Simulation summary

DFT (PBEsol) gives the (101) tetragonal Pt2Ni3Al5 surface in P4/mmm, no. 123 (5.8 Å thick film) a work function of 4.26 eV. r2SCAN+SOC gives the Pt_W[0] defect in tetragonal WPt6In in P4/mmm, no. 123 (simulation box of 32 atoms) a density of states within about 0.4 eV of the Fermi level of 0.561 states/eV per atom. DFT (PBEsol) predicts that Zn substituting for Ni (site 1 of 2) in Pt5Ni3 in P4/mmm (16.7% Zn) has a density of states within about 0.4 eV of the Fermi level of 1.299 states/eV per atom, a spin polarisation near the Fermi level of -26.06 % and a largest spin moment on one atom of 0.734 μB. DFT (PBEsol) predicts that the (100) surface of Ti2Pt3Zn in C2/m (8.2 Å film) has a surface energy of 2.09 J/m².